Computed values

uncovered (110) face of molybdenum, C atom (in C6H13S; bonded to 3 H and C) of reacted HexSH (split into C6H13S (on Mo) and H (on Mo)), surface coverage 0.89 nm⁻² by PBEsol ΔSCF on r²SCAN+rVV10 geometries (remark: its lab check passed, but had no case like this; other products may be lower) -> carbon 1s electron binding energy below the Fermi level after calibration against a single experimental peak 284.64 eV
hydroxylated α-cristobalite SiO2(101) (single silanols, 4.9 OH/nm²), C atom (in C7H11Ru; bonded to 3 H and C; one of 2 alike) of the adsorbed product of the step O-H* + Ru(EtCp)(dmpd) → O-Ru(dmpd)* + EtCpH (dmpd = 2,4-dimethylpentadienyl), surface coverage 0.61 nm⁻² by PBEsol ΔSCF on r²SCAN+rVV10 geometries (remark: its lab check passed, but had no case like this; the product may have lower forms) -> EB(C 1s) (adsorbate-free surface E_vac = 0, calibrated to one experimental line) 290.44 eV
gaseous diisopropylzinc (Zn(iPr)2), C atom (bonded to H, 2 C and Zn; one of 2 alike), one molecule in free space by r²SCAN ΔSCF on r²SCAN+rVV10 geometries (remark: its lab check passed, but lacked some of these elements) -> C 1s XPS binding energy on the vacuum scale with single-line experimental calibration 289.43 eV, ΔBE(C 1s) vs. gas-phase CH4 (reference C bonded to 4 H) -1.41 eV, initial-state contribution to the C 1s core-level shift relative to C bonded to 4 H in gas-phase CH4 0.15 eV, final-state contribution to the C 1s core-level shift relative to C bonded to 4 H in gas-phase CH4 -1.56 eV
HfO2(-111) (monoclinic, hydroxylated, 2.3 terminal OH nm⁻² + 2.3 bridging OH nm⁻²), C atom (in C8H11O2Si; bonded to 2 C and Si) of the adsorbed product of the step O-H* + SiPh(OMe)3 → O-SiPh(OMe)2* + MeOH, surface coverage 0.76 nm⁻² by HSE06 ΔSCF on r²SCAN+rVV10 geometries (remark: its lab check passed, but had no case like this; the product may have lower forms) -> EB(C 1s) (adsorbate-free surface E_vac = 0, calibrated to one experimental line) 288.78 eV
(2×2)-O_fcc/Ir(111) at θ_O = 0.25, C atom (in C2H5Zn; bonded to 3 H and C) of reacted ZnEt2 (split into C2H5Zn (on Ir) and C2H5 (on Ir)), surface coverage 0.98 nm⁻² by PBEsol ΔSCF on r²SCAN+rVV10 geometries (remark: its lab check passed, but had no case like this; other products may be lower) -> carbon 1s electron binding energy below the Fermi level after calibration against a single experimental peak 283.66 eV
clean Si(100)-p(2×2) surface with asymmetric dimers, C atom (bonded to 3 H and Pt; C-Pt 2.03 Å; one of 2 alike) of intact adsorbed Pt(MeCp)Me3, surface coverage 0.85 nm⁻² by r²SCAN ΔSCF on r²SCAN+rVV10 geometries (remark: its lab check passed, but had no case like this; partly dissociated, with a bond stretched by over 18%; at best metastable, as a reacted form is lower; less sure, as electrons probably drifted into a level that the hole pulls down) -> EB(C 1s) (adsorbate-free surface E_vac = 0, calibrated to one experimental line) 289.44 eV
bare amorphous InGaZnO4, C atom (bonded to 2 H, C and Ga; one of 2 alike) of intact adsorbed GaEt3, coverage 0.86 per nm² by PBEsol ΔSCF on r²SCAN+rVV10 geometries (remark: its lab check passed, but had no case like this; one small patch, and a learned potential made the glass; partly dissociated, with a bond stretched by over 18%; at best metastable, as a reacted form is lower) -> EB(C 1s) (adsorbate-free surface E_vac = 0, calibrated to one experimental line) 289.62 eV
clean β-Si3N4(0001) slab, C atom (bonded to 3 H and Al, and to Si of the surface; one of 2 alike) of intact adsorbed AlMe3, surface coverage 0.67 nm⁻² by HSE06 ΔSCF on r²SCAN+rVV10 geometries (remark: its lab check passed, but had no case like this; the surface is metastable, as it has a lower form; at best metastable, as a reacted form is lower) -> EB(C 1s) (adsorbate-free surface E_vac = 0, calibrated to one experimental line) 290.33 eV